## NiSi (MnP-type), (101) twin boundary, Ni on Si site, one antisite atom per 1.01 nm²
PBEsol results
remark: not checked against measurements; the fracture surfaces are metastable
E<sub>seg</sub>(free surface) − E<sub>seg</sub>(interface) per antisite atom in the Rice-Wang model, with E<sub>seg</sub> negative if bound and the surface site the one left by cleavage: -0.50 eV

## substitutional Si on Ti sites at the (011) twin boundary of C54-TiSi<sub>2</sub>, one antisite atom per 1.13 nm², with a the shortest axis and c the longest
PBEsol results
remark: not checked against measurements; the fracture surfaces are metastable
Rice-Wang change in work of separation per antisite atom, with the antisite atom at its most stable site on either fracture surface (negative = embrittling): -2.53 eV

## Al substituting for Sc at the coincidence interface of Al3Sc(111) with two sheets of graphene, one antisite atom per 0.87 nm², matched at 3:16 surface cells, rotated by 30°, graphene strained by 1.8% and 1.8%
rev-vdW-DF2 results
remark: the same calculation in r2SCAN missed its lab check; an idealized interface, with no sites tried inside the graphene
Rice-Wang change in the work of separation per antisite atom (negative if embrittling) (antisite atom on the graphene fracture surface): 2.83 eV

## Mo substituting for Si at the coincidence interface of tetragonal MoSi2(110) with N-terminated TiN(111), one antisite atom per 0.71 nm², matched at 4:9 surface cells, rotated by 0.1°, TiN strained by 0.9% and 0.6%
r2SCAN results
remark: this method missed its lab check; an idealized interface, with no sites tried inside the TiN; the fracture surfaces are metastable
antisite-induced change in W<sub>sep</sub> per atom, Rice–Wang thermodynamic model, antisite on the TiN fracture surface (negative if embrittling): -0.07 eV
change in the work of separation per unit area for an antisite atom on the TiN fracture surface: -0.02 J m-2

## Si substituting for Mo at the coincidence interface of tetragonal MoSi2(110) with N-terminated wurtzite AlN(000-1), one antisite atom per 0.71 nm², matched at 4:9 surface cells, rotated by 0.1°, AlN strained by -2.8% and -3.1%
RPBE results
remark: the same calculation in r2SCAN missed its lab check; an idealized interface, with no sites tried inside the AlN; the conductor would break within itself first; the fracture surfaces are metastable; includes a transfer of charge that parted faces wouldn't have
antisite-induced change in W<sub>sep</sub> per atom, Rice–Wang thermodynamic model, antisite on the AlN fracture surface (negative if embrittling): -5.29 eV

## Mo substituting for Si at the coincidence interface of tetragonal MoSi<sub>2</sub>(110) with Ta-terminated WC-type TaN(0001), one antisite atom per 0.71 nm², matched at 4:9 surface cells, rotated by 0.1°, TaN strained by 2.8% and 2.5%
RPBE results
remark: the same calculation in r2SCAN missed its lab check; an idealized interface, with no sites tried inside the TaN; the conductor would break within itself first
antisite-induced change in W<sub>sep</sub> per atom, Rice–Wang thermodynamic model, antisite on the MoSi<sub>2</sub> fracture surface (negative if embrittling): -0.17 eV

## Al substituting for Ru at the Σ3 (111)[1-10] symmetric tilt grain boundary in RuAl with the CsCl structure, one antisite atom per 0.62 nm²
r2SCAN results
remark: not checked against measurements; the fracture surfaces are metastable
Rice-Wang change in work of separation per antisite atom, with the antisite atom at its most stable site on either fracture surface (negative = embrittling): -1.60 eV
ΔW<sub>sep</sub>, antisite at its most stable fracture-surface site (either surface), per unit area: -0.42 J m-2
fracture-surface segregation energy of an antisite atom in RuAl, from a bulk substitutional site to its most stable site on either fracture surface, negative if bound: -2.13 eV

## Ni_Si at the Σ3 (111)[1-10] STGB in fluorite-structured NiSi<sub>2</sub>, one antisite atom per 0.88 nm²
RPBE results
remark: not checked against measurements
Rice-Wang change in work of separation per antisite atom, with the antisite atom at its most stable site on either fracture surface (negative = embrittling): -0.93 eV

## Ti substituting for Si at the metastable form of the coincidence interface of C54 TiSi2(001) with N-terminated wurtzite AlN(000-1), one antisite atom per 0.79 nm², matched at 4:9 surface cells, rotated by 0.1°, AlN strained by 2.5% and 1.9%, with a the shortest axis and c the longest
r2SCAN results
remark: this method missed its lab check; an idealized interface, with no sites tried inside the AlN; the clean interface may be only metastable; the fracture surfaces are metastable; the conductor would break within itself first
antisite-induced change in W<sub>sep</sub> per atom, Rice–Wang thermodynamic model, antisite on the TiSi<sub>2</sub> fracture surface (negative if embrittling): 0.46 eV
change in the work of separation per unit area for an antisite atom on the TiSi<sub>2</sub> fracture surface: 0.09 J m-2